[LC-ωPBE-D3(BJ)/SMD//B3LYP-D4] Ge-H oxidation of the Ge model cluster Ge(GeH3)3-H by ClO⁻(aq), etchant conc. 1 M, single-step oxidation, 3 added explicit H₂O (remark: this method missed its lab check; the change with temperature is unreliable; B3LYP-D4 and ωB97M-V disagree, so the saddle may be misplaced; only the oxidant's O transfer was searched, and its Cl transfer may be much faster; ωB97M-V's barriers for Ge and SiGe are far above those from measured etch rates): log10 of the Eyring rate constant per bond (s⁻¹) at 80 °C and 1 M etchant = -7.6
[ωB97M-V/C-PCM//B3LYP-D4] the aqueous oxidation of the Si-H bond of Si(SiH3)2F-H (a cluster model of silicon) by peracetic acid with HF, 3 further explicit waters, etchant at 1 mol/L, its parts already together, multistep oxidation (remark: this method missed its lab check; the change with temperature is unreliable): base-10 logarithm of the per-bond Eyring rate in s⁻¹ at 80 °C and a pre-associated etchant concentration of 1 mol L⁻¹ = -4.7
[r2SCAN-D4/SMD//B3LYP-D4] H2O2/HF-mediated oxidation of the Ge-Ge bond of GeH2(OH)-GeH3 (cluster model for Ge) in water, microsolvated by 3 additional waters, 1 M etchant with its components preassociated, oxidation via a stepwise route (remark: this method missed its lab check; the change with temperature is unreliable; ωB97M-V's barriers for Ge and SiGe are far above those from measured etch rates): base-10 logarithm of the per-bond Eyring rate in s⁻¹ at 80 °C and a pre-associated etchant concentration of 1 mol L⁻¹ = 0.7
[LC-ωPBE-D3(BJ)/SMD//B3LYP-D4] scission by HF(aq) with CH3COOH(aq) of the Si–N bond in the Si(NH2)2(OH)-NHSiH3 cluster model of SiN_x, microsolvated by 3 additional H2O, c(preassociated etchant) = 1 mol/L, associative path (remark: this method missed its lab check; the change with temperature is unreliable; probably overstates the barrier, as another protonated group would leave first; ωB97M-V's Si-N barriers are far below those from measured etch rates): base-10 logarithm of the per-bond Eyring rate in s⁻¹ at 80 °C and a pre-associated etchant concentration of 1 mol L⁻¹ = 9.4
[r2SCAN-D4/SMD//B3LYP-D4] hydrolysis of the Si–Ge bond in the SiGe cluster model Si(GeH3)(OH)2-GeH3 by H2O in aqueous solution, associative pathway in pure water, 2 extra explicit H2O (remark: this method missed its lab check; the change with temperature is unreliable; ωB97M-V's barriers for Ge and SiGe are far above those from measured etch rates): common logarithm of the transition-state theory (TST) rate per bond per second in pure water at 80 °C = 1.8, common logarithm of the transition-state theory (TST) rate per bond per second in pure water at 160 °C = 2.4
[PBE0-D3(BJ)/SMD//B3LYP-D4] wet-chemical oxidation of the Ge-Ge bond in the SiGe model cluster Ge(SiH3)2(OH)-GeH3 by aqueous peracetic acid, etchant conc. 1 M, single-step oxidation, 3 added explicit H₂O (remark: this method missed its lab check; the change with temperature is unreliable; ωB97M-V's barriers for Ge and SiGe are far above those from measured etch rates): log10 of the Eyring rate constant per bond (s⁻¹) at 80 °C and 1 M etchant = -5.2
[DLPNO-CCSD(T)/CBS//B3LYP-D4 plus ωB97M-V/SMD solvation] the aqueous oxidation of the Si-Si bond of SiF3-SiH2SiH3 (a cluster model of silicon) by HO2⁻, 3 further explicit waters, etchant at 1 mol/L, multistep oxidation (remark: this method missed its lab check; the change with temperature is unreliable; another path, with a much lower barrier, may be taken instead): log10 of the Eyring rate constant per bond (s⁻¹) at 80 °C and 1 M etchant = 1.4
[PBE0-D3(BJ)/SMD//B3LYP-D4] Si-C bond cleavage of the SiF3-C6H5 cluster by F⁻ in aqueous solution (pristine or plasma-exposed low-k film model), 3 additional explicit water molecules, 1 M etchant, associative mechanism (remark: this method missed its lab check; the change with temperature is unreliable): log10 of the Eyring rate constant per bond (s⁻¹) at 80 °C and 1 M etchant = -4.0
[PBE0-D3(BJ)/SMD//B3LYP-D4] the aqueous cleavage of the Si-H bond of Si(SiH3)2(OH)-H (a cluster model of silicon) by HF2⁻ with NH4⁺, 3 further explicit waters, etchant at 1 mol/L, its parts already together, associative path (remark: this method missed its lab check; the change with temperature is unreliable): base-10 logarithm of the per-bond Eyring rate in s⁻¹ at 80 °C and a pre-associated etchant concentration of 1 mol L⁻¹ = 2.2
[ωB97M-V/C-PCM//B3LYP-D4] hydrolysis of the Ti–O bond in the TiO2 cluster model Ti(OH)2F-OTi(OH)3 by H2O in aqueous solution, hydrolysis in pure water, 3 additional explicit water molecules (remark: this method missed its lab check; the change with temperature is unreliable; the metal has fewer neighbors than in many solids, so may react far more easily than its film; the metal may hold too few waters; ωB97M-V's barriers on metals are below measured ones; forms with a further bridge, which can be much lower, were left out): common logarithm of the transition-state theory (TST) rate per bond per second in pure water at 80 °C = 3.9
[r2SCAN-D4/SMD//B3LYP-D4] aqueous cleavage of the Sn-O bond of Sn(OH)3-OGa(OH)2(H2O) (a cluster model of an oxide of In, Ga, Zn or Sn, such as IGZO or ITO) by H2O2 (keeping its O-O bond), 3 added explicit waters, c(etchant) = 1 mol/L, via initial addition of the new group to the metal (remark: this method missed its lab check; the change with temperature is unreliable; the metal has fewer neighbors than in many solids, so may react far more easily than its film; the metal may hold too few waters; ωB97M-V's barriers on metals are below measured ones; forms with a further bridge, which can be much lower, were left out): log10 of the Eyring rate constant per bond (s⁻¹) at 80 °C and 1 M etchant = 6.0
[PBE0-D3(BJ)/SMD//B3LYP-D4] aqueous cleavage of the Si-O bond of Si-OH at a bridgehead of the cage Si(OSiH2O)3SiH (a cluster model of SiO2) by water (helped by H3PO4), 3 additional explicit water molecules, 1 M etchant, associative mechanism (remark: this method missed its lab check; the change with temperature is unreliable): log10 of the Eyring rate constant per bond (s⁻¹) at 80 °C and 1 M etchant = 0.2, log10 of the Eyring rate constant per bond (s⁻¹) at 160 °C and 1 M etchant = 0.3